Computed values

| formula | space group | system | functional | remark | result |
|---|---|---|---|---|---|
| a-InGaZnO4 model prepared by cooling at 3 K/ps | - | Zn atom (neighbours O at 1.95, 2.00, 2.02 and 2.12 Å; nearest metal Zn at 2.80 Å; 1.88 Å from the defect) at an O vacancy (charge +1; the missing O was bonded to 1 In, 1 Ga and 2 Zn; nearest metals Ga at 1.8 Å, Zn at 1.9 Å, In at 2.5 Å, Zn at 2.8 Å and Ga at 3.6 Å) | HSE06 on r²SCAN geometries | a learned potential made the glass; it may ionize in a larger cell; this form is never the stable one in HSE06 | atomic s spin population ρ_s in the PAW sphere 0.011 electrons; l = 1 projected spin population in the atom's PAW augmentation sphere 0.009 electrons; d-projected spin population within the atomic PAW sphere 0.010 electrons |
| monoclinic HfO2 | P21/c | Mo on Hf's site, charge -3, spin 1/2, about C1 symmetry, nucleus: Mo with 5 O at 2.04 to 2.27 Å and 1 Hf at 2.74 Å, part of the defect and with the most spin | HSE06 | not checked against measurements; this charge is never the stable one | ⁹⁵Mo nuclear quadrupole coupling constant -4.11 MHz; η_EFG 0.22 |
| bare Ru(0001) slab | - | reaction RuCpEt(CO)2 → C9H9O2Ru* + H* (by C-H scission; RuCpEt(CO)2 = dicarbonyl(cyclopentadienyl)(ethyl)ruthenium) at a full inhibitor layer of butanethiol (bound by BuSH → C4H9S* + ½ H2; 5.7 per nm²), less one molecule per cell,, 1.57 nm² supercell, gas pressure 10 Pa | transition-state theory on r²SCAN+rVV10 | not checked against measurements; an unconfirmed saddle; with estimated vibrations | activation energy for reaction out of the adsorbed state from the Arrhenius equation at 250 °C 1.11 eV; log10 of the forward prefactor in s⁻¹ at 250 °C, with the adsorbed state as the initial state 11.0; log10 of the rate constant from the adsorbed state in s⁻¹ at 250 °C 0.4; decadic logarithm of the reverse reaction rate constant, k in s⁻¹, at 250 °C 5.5; log10 of the reactive sticking coefficient at 250 °C -12.8 |
| α-quartz SiO2(10-10) with 7.6 vicinal silanols per nm² | - | adsorbed product of the step O-H* + HfCl4 → O-HfCl3* + HCl, adsorbed at an areal density of 0.76/nm² | r²SCAN on r²SCAN+rVV10 geometries | the product may have lower forms | change in vacuum level on adsorption (after minus before) 0.48 eV |